{"formula": "GeMg₃N₆Si₂", "sg": "P31m", "xc": "DFT (PBE)", "ω_max(Γ) of the simulation cell [cm^-1]": 997.3, "E_mix (ref. MgGeN₂ and MgSiN₂, both P3m1) [meV per atom]": -8.674}
{"formula": "AgAsCa", "sg": "P-62m", "xc": "DFT (PBEsol)", "ω_max(Γ) of the simulation cell [cm^-1]": 238.3}
{"formula": "Ba2Se3S", "sg": "Pc", "xc": "r2SCAN meta-GGA", "ω_max(Γ) of the simulation cell [cm^-1]": 349.8, "E_mix (ref. BaSe₂ and BaS₂, both C2/c) [meV per atom]": 10.65}
{"formula": "Nb₃W₅", "sg": "Im-3m", "xc": "DFT (PBEsol)", "ω_max(Γ) of the simulation cell [cm^-1]": 264.2, "enthalpy of mixing ΔH_mix with respect to pure Im-3m niobium and Im-3m tungsten [meV per atom]": -56.30, "ν (Hill average)": 0.315, "longitudinal acoustic velocity (polycrystalline average) [km/s]": 5.233, "polycrystalline transverse sound velocity [km/s]": 2.719, "ΘD (elastic) [K]": 357.5}
{"formula": "BaO₆SrZr₂", "sg": "R3m", "xc": "DFT (PBEsol)", "ω_max(Γ) of the simulation cell [cm^-1]": 818.0}
{"formula": "Ti2TaNbV2N6", "sg": "C2", "xc": "PET-OMAD-S (machine-learned potential)", "ω_max(Γ) of the simulation cell [cm^-1]": 700.7, "E_mix (ref. TiNbVN₃ and TiTaVN₃, both Imm2) [meV per atom]": -1.770}
{"formula": "In4As3Sb", "sg": "I-42m", "xc": "MACE-MPA-0 (machine-learned potential)", "ω_max(Γ) of the simulation cell [cm^-1]": 207.7}
{"formula": "AlN₂Sc", "sg": "Pmmn", "xc": "DFT-LDA", "ω_max(Γ) of the simulation cell [cm^-1]": 697.8}